formula, system, theory, remark, splitting of the top two valence bands at K [meV], mean electrostatic potential at the upper layer's atoms minus the lower's [mV]
a parallel bilayer of MoS2 in AbA BcB stacking, "under a vertical pressure of 8 GPa, sites lettered from the bottom, anions in capitals", rev-vdW-DF2 with spin-orbit coupling, not checked against measurements, 146, -139.7
R-stacked bilayer H-MoTe2 in the AbA BcB configuration, "under a normal load of 8 GPa, stacking sequence read from the bottom, uppercase = anion", rev-vdW-DF2 with spin-orbit coupling, not checked against measurements, 180, -121.6
R-stacked bilayer of trigonal prismatic MoSe2 with the top-layer anions directly above the bottom-layer metal atoms, "under a normal load of 0.5 GPa, stacking sequence read from the bottom, uppercase = anion", HSE06 on r²SCAN+rVV10 geometries, not checked against measurements, 59, -51.6
R-stacked bilayer of trigonal prismatic WSe2 with the top-layer anions directly above the bottom-layer metal atoms, "under a normal load of 0.5 GPa, stacking sequence read from the bottom, uppercase = anion", rev-vdW-DF2 with spin-orbit coupling, not checked against measurements, 71, -57.5